Calculated properties

rock-salt CaO, -2% equibiaxial strain in (110) by PBEsol => lowest optical phonon at the zone centre (negative if imaginary) 277.3 cm⁻¹
LuLiOS (P4/nmm) by r2SCAN+rVV10 => volume 14.9 Å³/atom
CaNb2O6 (C2/m), +1% biaxial strain in the (001) plane, other dimensions held by r2SCAN => mean distance to the nearest neighbour 1.919 Å, shortest distance from O to its first shell of neighbours 1.806 Å, longest distance from O to its first shell of neighbours 2.232 Å
TbSBr (P4/nmm) by SevenNet-0 (machine-learned potential) (remark: without LO-TO splitting) => top optical phonon 297 cm-1
CdPbS$_{2}$ (Pmn2$_{1}$), 1 GPa by r2SCAN (remark: without LO-TO splitting) => top optical phonon 271 cm-1
In$_{2}$MgSr (Fm$\bar{3}$m) by LDA => lowest optical phonon at the zone centre (negative if imaginary) 78.98 cm⁻¹
Si3GeSn2 (P3m1) by vdW-DF3-opt2 => volume 25.5 Å³/atom
PbGa$_{2}$MgN$_{4}$ (I$\bar{4}$2m) by PBEsol => hole mass (harmonic mean over directions) 0.222 m_e, shear modulus (Hill average) 69.38 GPa, Young's modulus (Hill average) 179.2 GPa, elastic constant C11 188.8 GPa, elastic constant C12 119.2 GPa
Ca6HfO8 (Fm-3m) by HSE06 => density 4.186 g/cm³, mean distance to the nearest neighbour 2.251 Å, lattice constant a 9.538 Å, mean distance from Ca to its 6 nearest neighbours 2.396 Å
Ag$_{8}$ScZr (P4/m) by rVV10 => density of states within about 0.4 eV of the Fermi level 0.327 states/eV per atom
Be4S3O (Amm2) by r2SCAN+rVV10 (remark: doubtful: the cell and its end members may not have kept one structure) => energy of mixing from BeO and BeS in the P42/mnm structure 199.1 meV/atom
Li2SnO3 (Cmmm), +2.4% uniaxial strain along [100] by r2SCAN => computed smallest direct gap 3.217 eV
Hf$_{2}$Si (I4/mcm) by rev-vdW-DF2 => lowest optical phonon at the zone centre (negative if imaginary) 113.9 cm⁻¹
V2AlC (R-3m) by HSE06 => volume 11.9 Å³/atom
V2ZrS5Te (P3m1), on the lattice of V2MoS5Te by HISS => computed band gap 0.00 eV
ScGe$_{2}$BiSe$_{5}$ (P3m1) by TASK => density of states within about 0.2 eV of the Fermi level 0.179 states/eV per atom